Computed values

| crystal | case | functional | remark | +1/0 trap level above the valence band edge of amorphous Al₂O₃ [eV] |
|---|---|---|---|---|
| Cl-decorated O vacancy near the interface of amorphous Al₂O₃ on amorphous SiO₂ | 1.2 Å into the amorphous Al2O3 from interface 1 | HSE06 hybrid DFT | one site in one model; a metastable level; the glass itself may hold the carrier; includes a wider rearrangement of the stack; this method missed its lab check | 4.64 |